First-principles data

* Be3CdSe4 (P-43m, no. 215): LAK ΔH_mix relative to BeSe (F-43m) and CdSe (F-43m) 110.0 meV per atom